First-principles data

2H-TaS$_2$, neutral missing S atom (VS), sulfur-rich, 24 atoms/cell; PET-OMAD-S (machine-learned potential) (remark: doubtful: it includes the strain energy of another functional's geometry); ΔE$_f$: 3.0 eV
CdZnO$_2$ (space group P$\bar{4}$m2), neutral missing Zn atom (VZn), 32-atom supercell, referenced to the pure elements; DFT-PBE; ΔE$_f$: 5.3 eV